DFT results

ReMoTe₄, isolated sheet / optB88-vdW / average DOS within approximately ±0.2 eV of the Fermi level: 0.355 states/eV per atom
antiperovskite Fe₂Ni₂N [P4/mmm, tetragonal], +2.4% (001) biaxial strain, out-of-plane dimension fixed / PBEsol / average DOS within approximately ±0.2 eV of the Fermi level: 0.934 states/eV per atom / spin polarisation near the Fermi level: -65.16 % / maximum spin magnetic moment on a single atom: 3.101 Bohr magnetons
TiNb2MoN4 [P3m1], +1% biaxial strain in the (11-20) plane, other dimensions held / optB88-vdW / average DOS within approximately ±0.2 eV of the Fermi level: 0.405 states/eV per atom
Ir₂Cu [I4/mcm, tetragonal], +2% (001) biaxial strain, out-of-plane dimension fixed / PBEsol / average DOS within approximately ±0.2 eV of the Fermi level: 1.373 states/eV per atom / elastic strain energy: 17.97 meV/atom / average in-plane stress (σ_xx + σ_yy)/2 (tensile > 0): 10.66 GPa
bcc In, ε_[111] = +2%, uniaxial / PBEsol / average DOS within approximately ±0.2 eV of the Fermi level: 0.449 states/eV per atom / average Fermi velocity: 15.33 10⁵ m/s / elastic strain energy: 0.923 meV/atom / uniaxial stress (+ tensile, − compressive): 0.166 GPa
Zr₃NbC₄ [R3̄m, rhombohedral] / PBEsol / average DOS within approximately ±0.2 eV of the Fermi level: 0.270 states/eV per atom
cubic CaNbO₃, keeping the SrNbO₃ lattice / r2SCAN / average DOS within approximately ±0.2 eV of the Fermi level: 0.249 states/eV per atom
NiTi₂ [Fm3̄m, cubic] / r2SCAN / average DOS within approximately ±0.2 eV of the Fermi level: 1.576 states/eV per atom
Te [Pm3̄m, cubic] / PBEsol+SOC / average DOS within approximately ±0.2 eV of the Fermi level: 0.544 states/eV per atom / average Fermi velocity: 15.07 10⁵ m/s
Co₂HfPt₂ [I4/mmm, tetragonal] / PBEsol / average DOS within approximately ±0.2 eV of the Fermi level: 0.851 states/eV per atom / spin polarisation near the Fermi level: -48.22 % / maximum spin magnetic moment on a single atom: 1.646 Bohr magnetons
TiCuAl₂ [Imm2, orthorhombic] / PBEsol / average DOS within approximately ±0.2 eV of the Fermi level: 0.851 states/eV per atom / average Fermi velocity: 3.389 10⁵ m/s
ordered Si₀.₅Ge₀.₂₅Sn₀.₂₅ [P3m1, trigonal], ε_biax = +2.4% in the (112̄0) plane / RPBE / average DOS within approximately ±0.2 eV of the Fermi level: 0.200 states/eV per atom
KLaNbRuO6 [F-43m] / vdW-DF-cx (remark: doubtful) / average DOS within approximately ±0.2 eV of the Fermi level: 0.436 states/eV per atom / maximum spin magnetic moment on a single atom: 0.000 Bohr magnetons
Sr2FeCuO6 [Fm-3m] / PBE / average DOS within approximately ±0.2 eV of the Fermi level: 0.428 states/eV per atom / spin polarisation near the Fermi level: -36.63 % / maximum spin magnetic moment on a single atom: 2.374 Bohr magnetons
NbWTe₄ [P6̄m2, hexagonal] / rev-vdW-DF2 / average DOS within approximately ±0.2 eV of the Fermi level: 0.589 states/eV per atom
LiFeP [P4/nmm], +4.5% uniaxial strain along [110], other dimensions held / LDA / average DOS within approximately ±0.2 eV of the Fermi level: 0.498 states/eV per atom
In₅N₂As₃ [R3m, rhombohedral], ε_[0001] = +1.6%, uniaxial / r2SCAN / average DOS within approximately ±0.2 eV of the Fermi level: 0.133 states/eV per atom
Fe₂PtNi [P2/m, monoclinic] / PBE / average DOS within approximately ±0.2 eV of the Fermi level: 0.881 states/eV per atom / average Fermi velocity: 3.138 10⁵ m/s / spin polarisation near the Fermi level: -59.63 % / maximum spin magnetic moment on a single atom: 2.867 Bohr magnetons
TiVSi₂ [Pmm2, orthorhombic] / LDA / average DOS within approximately ±0.2 eV of the Fermi level: 0.566 states/eV per atom / average Fermi velocity: 4.550 10⁵ m/s
LaTe₃, isolated sheet, +0.5% in-plane biaxial strain / PBE (remark: doubtful) / average DOS within approximately ±0.2 eV of the Fermi level: 0.247 states/eV per atom
CdCrSe2 [R3m], +1% uniaxial strain along [11-20] / PBE / average DOS within approximately ±0.2 eV of the Fermi level: 0.519 states/eV per atom / average Fermi velocity: 3.044 10⁵ m/s / spin polarisation near the Fermi level: 100 % / maximum spin magnetic moment on a single atom: 3.964 Bohr magnetons
ordered Nb₀.₅Ta₀.₅P [P6̄m2, hexagonal], ε_[11̄00] = -1%, uniaxial / optB88-vdW / average DOS within approximately ±0.2 eV of the Fermi level: 0.177 states/eV per atom / average Fermi velocity: 3.590 10⁵ m/s
ZrRuSi [P6̄2m, hexagonal] / r2SCAN / average DOS within approximately ±0.2 eV of the Fermi level: 0.426 states/eV per atom
rutile VO₂ [P4₂/mnm, tetragonal] / PBEsol / average DOS within approximately ±0.2 eV of the Fermi level: 0.504 states/eV per atom / spin polarisation near the Fermi level: 84.05 % / maximum spin magnetic moment on a single atom: 1.015 Bohr magnetons